Q: What does r²SCAN+rVV10 give for the reaction [C4H9S]* + Ta(NtBu)(NMe2)3 → NMe2* + [C4H9S]Ta(NtBu)(NMe2)2* (Ta(NtBu)(NMe2)3 = (tert-butylimido)tris(dimethylamido)tantalum) at a full inhibitor layer of butanethiol (bound by BuSH → C4H9S* + ½ H2; 6.1 per nm²), less one molecule per cell, on Cu (111), bare (surface cell area 1.48 nm²) (remark: not checked against measurements; a higher saddle may lie on the way; a surface atom is drawn up, over an unknown barrier; an inhibitor lifts off the surface, over an unknown barrier; an unconfirmed saddle; includes a rearrangement of the surface; the top may be a constrained point on the way into the layer)?
A: The transition-state energy (relative to the separated reactants) is 2.15 eV and the activation barrier (from the adsorbed state) is 2.82 eV.

Task: estimate the r²SCAN+rVV10 result for the reaction [C4H9S]* + HfCp(NMe2)3 → NMe2* + [C4H9S]Hf(C5H5)(NMe2)2 (HfCp(NMe2)3 = (cyclopentadienyl)tris(dimethylamido)hafnium) at a full inhibitor layer of butanethiol (bound by BuSH → C4H9S* + ½ H2; 6.1 per nm²) on bare W(110) (1.48 nm² cell) (remark: not checked against measurements; an inhibitor lifts off the surface, over an unknown barrier; from a constrained structure, not a true saddle).
Answer: transition-state energy (relative to the separated reactants) 8.26 eV and activation barrier (from the adsorbed state) 8.79 eV

Q: What does r²SCAN+rVV10 give for the reaction MoCl5 → MoCl4* + Cl* at a full inhibitor layer of butylphosphonic acid (bound by BuPO3H2 + OH* → PC4H10O3* + H2O; 3.4 per nm²) on model native oxide of Mo: a-MoO3, 4.1 OH nm⁻² (surface cell area 1.46 nm²) (remark: not checked against measurements; a lower path may exist; a structure isn't fully relaxed; from a constrained structure, not a true saddle; may be too low, as electrons probably enter the slab's coarsely sampled conduction band; one patch of a glass that a learned potential made)?
A: The transition-state energy (relative to the separated reactants) is -0.34 eV, the activation barrier (from the adsorbed state) is 0.84 eV and the shift of the transition-state energy by the inhibitor (inhibited less uninhibited surface, each at its best site) is 0.44 eV.

Q: What does r²SCAN+rVV10 give for the reaction Ru(EtCp)(dmpd) → Ru(EtCp)* + dmpd* (Ru(EtCp)(dmpd) = (2,4-dimethylpentadienyl)(ethylcyclopentadienyl)ruthenium) on bare cubic TaN(100), distorted (1.54 nm² cell) (remark: this method missed its lab check on barriers; a higher saddle may lie on the way; a structure isn't fully relaxed; an unconfirmed saddle; the ideal slab's distortion is peculiar to this cell)?
A: The transition-state energy (relative to the separated reactants) is -1.54 eV.

Q: What does r²SCAN+rVV10 give for the reaction O-H* + HfCp(NMe2)3 → O-Hf(C5H5)(NMe2)2* + HNMe2 (HfCp(NMe2)3 = (cyclopentadienyl)tris(dimethylamido)hafnium) at a full inhibitor layer of 1-octanethiol (bound by OctSH + OH* → C8H17S* + H2O; 4.2 per nm²) on amorphous HfO2 with 6.7 OH per nm² (1.19 nm² cell) (remark: not checked against measurements; from a constrained structure, not a true saddle; one patch of a glass that a learned potential made)?
A: The transition-state energy (relative to the separated reactants) is 11.91 eV, the activation barrier (from the adsorbed state) is 12.62 eV and the shift of the transition-state energy by the inhibitor (inhibited less uninhibited surface, each at its best site) is 13.64 eV.

Q: What does optB88-vdW//r²SCAN+rVV10 give for the reaction Mo(CO)6 → Mo(CO)5* + CO* at a full inhibitor layer of 1,2,4-triazole (bound by triazole → C2H2N3* + ½ H2; 5.6 per nm²), less one molecule per cell, on clean (100)-oriented TiN surface (surface cell area 1.78 nm²) (remark: not checked against measurements; from a constrained structure, not a true saddle; its electronic state is in doubt)?
A: The transition-state energy (relative to the separated reactants) is 3.40 eV, the activation barrier (from the adsorbed state) is 4.38 eV and the shift of the transition-state energy by the inhibitor (inhibited less uninhibited surface, each at its best site) is 4.22 eV.

Q: What does optB88-vdW//r²SCAN+rVV10 give for the reaction Ru(cymene)(chd) → C16H21Ru* + H* (by C-H scission; Ru(cymene)(chd) = (1,3-cyclohexadiene)(p-cymene)ruthenium) on Pt (111), bare (surface cell area 1.07 nm²) (remark: r2SCAN+rVV10 missed its lab check on barriers; a higher saddle may lie on the way; crowded by its periodic images; its electronic state is in doubt)?
A: The transition-state energy (relative to the separated reactants) is -1.74 eV.

Task: estimate the HSE06-D3(BJ)//r²SCAN+rVV10 result for the reaction O-H* + MoO2Cl2 → O-MoO2Cl* + HCl at a full inhibitor layer of pinacolborane (bound by HBpin + H* → BC6H12O2* + H2; 2.7 per nm²), less one molecule per cell, on amorphous Al2O3 with 7.2 OH per nm² (1.11 nm² cell) (remark: not checked against measurements; one patch of a glass that a learned potential made; the slab has a lower form).
Answer: transition-state energy (relative to the separated reactants) -0.63 eV and activation barrier (from the adsorbed state) 1.01 eV